DFT results

Pd2AgSb (110) surface (space group No. 225), film thickness 4.6 Å; DFT-r2SCAN; average nearest-neighbor distance 2.695 angstrom; distance between the top and bottom atomic planes of the slab 2.898 angstrom; shortest interatomic contact 2.669 angstrom
Ti2WNi (110) surface (space group No. 123), film thickness 6.6 Å; DFT-r2SCAN; average nearest-neighbor distance 2.588 angstrom; distance between the top and bottom atomic planes of the slab 4.369 angstrom; shortest interatomic contact 2.493 angstrom
NbMoPt4 (110) surface (space group No. 47), film thickness 9.1 Å; DFT-r2SCAN; average nearest-neighbor distance 2.685 angstrom; distance between the top and bottom atomic planes of the slab 6.862 angstrom; shortest interatomic contact 2.567 angstrom
Mg4Sc5Ni (110) surface (space group No. 123), film thickness 9.0 Å; DFT-r2SCAN; average nearest-neighbor distance 2.953 angstrom; distance between the top and bottom atomic planes of the slab 6.785 angstrom; shortest interatomic contact 2.486 angstrom